Calculated properties

wurtzite aluminium nitride [P6₃mc], Os_Al, charge -2, spin 3/2, about C3v symmetry, nucleus: Al with 4 N at 1.83 to 1.92 Å, 3.09 Å from the atom with the most spin, mean of 6 alike | DD-PBE0 on HSE06 geometries (remark: the isotropic part lacks core polarization) | isotropic ²⁷Al hyperfine coupling a -1.92 MHz | axial ²⁷Al hyperfine coupling b (A∥ = a + 2b) 0.67 MHz